Compound	Space group	System	Functional	Remark	Result
a-InGaZnO (In:Ga:Zn = 2:1:1)	-	In atom (bonded to 5 O at 2.07 to 2.48 Å), quenched sample no. 6, free of defects	r2SCAN with semicore states	such values missed their lab check, which had only other elements; a learned potential made the glass; the sign means little, as η is near 1	QCC C_Q for In-115 248 MHz
CaIrSn2	Cmcm	DFT-r2SCAN optimised structure, a0 < c0 < b0	PBEsol + Boltzmann transport with a constant mean free path	not checked against measurements	transverse orbital magnetoresistance Δρ/ρ at Bλ = 100 T nm (averaged over three axes) 1.5 %; transverse orbital magnetoresistance Δρ/ρ at Bλ = 1000 T nm (averaged over three axes) 39 %; longitudinal orbital magnetoresistance Δρ/ρ at Bℓ = 100 T nm, averaged over three axes 0.51 %; longitudinal orbital magnetoresistance Δρ/ρ at Bℓ = 1000 T nm, averaged over three axes 10 %